When an O atom (bonded to 2 In, 1 Ga and 1 Zn; 3.42 Å from the defect) at an O vacancy (charge 0; the missing O was bonded to 2 In and 1 Zn; nearest metals Zn at 1.7 Å, In at 1.8 Å, In at 2.2 Å, Zn at 2.7 Å and Zn at 3.1 Å) in non-crystalline InGaZnO4 is calculated with LAK on r2SCAN geometries (remark: such values missed their lab check; a learned potential made the glass), the nuclear quadrupole coupling constant C_Q of ¹⁷O is -2.59 MHz.